First-principles data

magnesium silicide in Fm-3m, no. 225, Co substitutional on Mg (Co_Mg), site fraction 1/16 / DFT (r2SCAN) (remark: doubtful: the moment doesn't fit the electron count, so bands are partly filled on this k-mesh) / net spin magnetic moment per cell: 2.778 Bohr magnetons / largest single-site spin moment (m_max): 1.981 Bohr magnetons
Ga4YLa3 in P4/mmm, no. 123 / DFT-PBEsol / DOS within ~0.4 eV of EF: 0.635 states/eV per atom
Ga6PtSr in P4/mmm, no. 123, neutral Ga vacancy (V_Ga) (9-fold site), 32-atom host supercell / r2SCAN+D3(BJ)+SOC / DOS within ~0.4 eV of EF: 0.312 states/eV per atom
(001)-oriented Ni2CoSe4 surface in C2/m, no. 12, 5.3 Å thin film / hybrid DFT (HSE06) / DOS within ~0.2 eV of EF: 0.425 states/eV per atom
Al3Co2Rh in P4/mmm, no. 123 / BEEF-vdW / DOS within ~0.2 eV of EF: 0.392 states/eV per atom / spin polarization P close to the Fermi level: 27.48 % / largest single-site spin moment (m_max): 0.169 Bohr magnetons
PdCs2SeTe in Cm, no. 8 / HISS / calculated widest band gap in the vicinity of the Fermi level: 1.837 eV / calculated gap between the highest occupied and lowest unoccupied levels: 1.837 eV
Rh5Pt4 in I4/mmm / r2SCAN+SOC / calculated band gap: 0.00 eV
ordered ZnTe0.75S0.25 in P-43m, no. 215 / WC / calculated band gap: 0.99 eV
(110)-oriented InZnScY surface in F-43m, no. 216, 5.0 Å thin film / DFT (LDA) (remark: doubtful: it includes the strain energy of another functional's geometry) / surface formation energy: 1.30 J/m2
G-phase Al12Mn, Ga substitutional on Al (Ga_Al), site fraction 1/24 / OFR2 (remark: doubtful: it includes the strain energy of another functional's geometry) / substitutional energy: 0.09 eV
molybdenum phosphide in P3m1, no. 156, Sn substitutional on Mo (Sn_Mo), site fraction 1/18 / hybrid DFT (HSE06) / DOS within ~0.4 eV of EF: 0.327 states/eV per atom
(100)-oriented ordered AlP0.2Sb0.8 surface in I-4, no. 82, 14.2 Å thin film / hybrid DFT (HSE06) / calculated direct gap Eg,dir: 0.747 eV
WReS4 in P-1, sheet, 1 layer / r2SCAN+D3(BJ) / formation energy from the elements: -0.68 eV per atom
Y3O4Cl in Cmcm, no. 63, neutral O vacancy (V_O) (site 1 of 3), 32-atom supercell, elemental reference states / MACE-MPA-0 (machine-learned potential) / defect formation energy: 6.26 eV
(001)-oriented cobalt tellurite surface in Pnma, no. 62, 7.9 Å thin film / DFT-PBEsol (remark: not the ground state) / largest single-site spin moment (m_max): 2.284 Bohr magnetons
InGeS3 in C2/m, no. 12 / r2SCAN+D3(BJ) / formation energy from the elements: -0.56 eV per atom